Simulation summary

| crystal | case | theory | remark | result |
|---|---|---|---|---|
| SiCl2F on the Si-terminated C49-TiSi2(021) surface (a < c < b) | - | r2SCAN+rVV10//rev-vdW-DF2 | the same calculation in rev-vdW-DF2 missed its lab check | formation energy w.r.t. HF(g) + SiH4(g) + HCl(g) + H2(g) -3.86 eV |
| Al/F co-substituted anatase TiO2 with 1 Al on the Ti sublattice and 1 F on the O sublattice per 8 f.u. | most stable configuration found, fully relaxed cell, Cm symmetry, parent anatase axes a ≤ b | PBEsol | the same calculation in PBEsol on the r2SCAN+rVV10 structure missed its lab check | high-frequency dielectric constant along a 6.04; bb component of the electronic dielectric tensor 6.25; high-frequency dielectric constant along c 5.58 |